compound; symmetry; case; functional; remark; result
4H-SiC; P63mc; Sc on Si's site next to interstitial C, on the quasi-cubic site of Si, net spin 1 μB at charge 0 and 0 μB at charge -1, in a metastable form at charge -1; HISS; "from an extrapolated curve; such barriers missed their lab check, and real ones can be far lower"; classical barrier for hole capture at charge state -1 (configuration-coordinate diagram) 1.42 eV
GaN; -; defect pair of a vacant gallium site and interstitial fluorine, net spin 0 μB at charge -2 and 1 μB at charge -3; HSE; "a lower electronic state was found; one charge is never the lowest (negative U); one vibration describes it poorly; such barriers missed their lab check, and real ones can be far lower"; classical activation energy for electron capture at charge -2, from the CC diagram 0.97 eV
α-Al2O3; -; defect pair of oxygen-site nitrogen and a vacant oxygen site, net spin 1 μB at charge 0 and 0 μB at charge -1; DD-r2SCAN; such barriers missed their lab check, and real ones can be far lower; "classical activation energy for electron capture at charge 0, from the CC diagram 1.35 eV; ΔE_b for e⁻ capture (Marcus), initial charge state 0 0.98 eV"
monoclinic Ga2O3; -; oxygen-site sulfur, on the O site with 3 Ga neighbours at a mean 1.91 Å, net spin 0 μB at charge +2 and 1 μB at charge +1; HSE; "a lower electronic state was found; one charge is never the lowest (negative U); one vibration describes it poorly; from an extrapolated curve; such barriers missed their lab check, and real ones can be far lower"; "classical activation energy for electron capture at charge +2, from the CC diagram 0.03 eV; ΔE_b for e⁻ capture (Marcus), initial charge state +2 0.02 eV"
monoclinic HfO2; -; defect pair of hafnium-site silicon and interstitial hydrogen, net spin 1 μB at charge 0 and 0 μB at charge -1; DD-r2SCAN; "one charge is never the lowest (negative U); one vibration describes it poorly; the host also self-traps holes; such barriers missed their lab check, and real ones can be far lower"; "classical barrier for hole capture at charge state -1 (configuration-coordinate diagram) 0.15 eV; Marcus barrier for hole capture in charge state -1 0.00 eV"